Calculated properties

With PBE, we obtain for GeS2O6 in P21/c, no. 14 (remark: doubtful) a hole effective mass (harmonic mean over directions) of 3.733 mₑ.